rev-vdW-DF2 predicts that adsorbed CH3C(C)CCH on Ru(0001) has a net atoms-in-molecules (AIM) charge of the adsorbate of -0.92 e, a ΔΦ upon adsorption (1 adsorbate per 1.02 nm²) of -0.62 eV and a highest harmonic wavenumber of the adsorbate of 3043 cm-1.